DFT results

r²SCAN-D4//ωB97X-D3(BJ) predicts that gaseous TaMeCl (name: chloro(methyl)tantalum) (remark: not checked against measurements; a ground state's spin is unsure) has an IP_vert of 7.33 eV, an adiabatic ionization energy of 6.92 eV, an electron affinity at the fixed neutral geometry of 0.84 eV, an adiabatic EA of 0.89 eV and a vertical electron detachment energy of the anion of 1.09 eV.
PBE0-D3(BJ)//ωB97X-D3(BJ) gives gaseous MoF3Cl (name: chlorotrifluoromolybdenum) (remark: not checked against measurements) an IP_vert of 9.69 eV, an adiabatic ionization energy of 9.29 eV, an electron affinity at the fixed neutral geometry of 1.07 eV, an adiabatic EA of 2.37 eV and a vertical electron detachment energy of the anion of 3.91 eV.
PBE0-D3(BJ)//ωB97X-D3(BJ) predicts that gaseous InH2(NEtMe) (name: (ethylmethylamido)dihydridoindium) (remark: not checked against measurements) has an IP_vert of 7.67 eV, an adiabatic ionization energy of 7.15 eV, an adiabatic EA of 0.49 eV and a vertical electron detachment energy of the anion of 1.19 eV.
B2GP-PLYP-D3(BJ)//ωB97X-D3(BJ) gives gaseous MoOCl(NH2) (name: amidochlorooxomolybdenum) (remark: not checked against measurements; a ground state's spin is unsure; spin-contaminated) an IP_vert of 8.52 eV.
ωB97M-V//ωB97X-D3(BJ) gives gaseous Te(NMe2)2 (name: bis(dimethylamido)tellurium) (remark: not checked against measurements) an IP_vert of 7.93 eV, an adiabatic ionization energy of 7.13 eV, an adiabatic EA of 0.40 eV and a vertical electron detachment energy of the anion of 1.77 eV.
r²SCAN-D4//ωB97X-D3(BJ) gives gaseous WF5Cl (name: chloropentafluorotungsten) (remark: not checked against measurements) an IP_vert of 12.67 eV, an adiabatic ionization energy of 11.62 eV, an electron affinity at the fixed neutral geometry of 2.61 eV, an adiabatic EA of 3.02 eV and a vertical electron detachment energy of the anion of 3.37 eV.
B2GP-PLYP-D3(BJ)//ωB97X-D3(BJ) gives gaseous SO(OH)2 (name: sulfurous acid) an IP_vert of 11.23 eV and an adiabatic ionization energy of 10.27 eV.
B2GP-PLYP-D3(BJ)//ωB97X-D3(BJ) predicts that gaseous CuCl(vtms) (name: chloro(vinyltrimethylsilane)copper) (remark: not checked against measurements; the double hybrid and the other functionals disagree; an electronic state is unsure) has an IP_vert of 10.10 eV.
ωB97M-V//ωB97X-D3(BJ) predicts that gaseous GaF3(C2H4) (name: (ethylene)trifluorogallium) (remark: not checked against measurements) has an IP_vert of 12.30 eV, an AIE (cation is a loosely bound fragment complex) of 10.46 eV, an adiabatic EA (anion rearranges during geometry optimization) of 1.80 eV and a vertical detachment energy (VDE) of the structurally rearranged anion of 3.22 eV.
PBE0-D3(BJ)//ωB97X-D3(BJ) gives gaseous SnF4(SMe2) (name: (dimethyl sulfide)tetrafluorotin) (remark: not checked against measurements) an IP_vert of 10.71 eV, an AIE (cation is a loosely bound fragment complex) of 9.19 eV, an electron affinity at the fixed neutral geometry of 0.52 eV, an adiabatic EA of 1.77 eV and a vertical electron detachment energy of the anion of 3.10 eV.
CCSD(T)//ωB97X-D3(BJ) gives gaseous W(CO)2(NO) (name: dicarbonyl(nitrosyl)tungsten) (remark: not checked against measurements) an IP_vert of 7.14 eV, an adiabatic ionization energy of 6.82 eV and an electron affinity at the fixed neutral geometry of 1.83 eV.
ωB97M-V//ωB97X-D3(BJ) gives gaseous WI5 (name: tungsten pentaiodide) (remark: not checked against measurements; unsure, as CCSD(T) disagrees) an IP_vert of 8.11 eV.
ωB97M-V//ωB97X-D3(BJ) gives gaseous SiF4(NMe3) (name: tetrafluoro(trimethylamine)silicon) (remark: not checked against measurements) an IP_vert of 11.17 eV and an AIE (cation is a loosely bound fragment complex) of 8.11 eV.
ωB97M-V//ωB97X-D3(BJ) gives gaseous AlF2I (name: difluoroiodoaluminium) an IP_vert of 10.52 eV and an adiabatic ionization energy of 10.12 eV.
B2GP-PLYP-D3(BJ)//ωB97X-D3(BJ) predicts that gaseous n-C3F7OCH3 (name: heptafluoropropyl methyl ether) has an IP_vert of 12.35 eV.
B2GP-PLYP-D3(BJ)//ωB97X-D3(BJ) predicts that gaseous BMe2(NSi2H6) (name: (disilylamino)dimethylborane) has an IP_vert of 10.05 eV.